## Cu2O(100) with 5.6 bridging OH per nm² (a model of copper's native oxide), reaction C2H5O* + H2O → EtOH + OH* at a full inhibitor layer of ethanol (bound by EtOH + OH* → C2H5O* + H2O; 5.6 per nm²), 1.43 nm² cell
r2SCAN+rVV10 results
remark: this method missed its lab check on layers' densities and losses
activation barrier relative to the adsorbed state: 0.74 eV
ETS − E(separated reactants): 0.54 eV
reaction energy including product desorption, relative to the separated reactants: 0.21 eV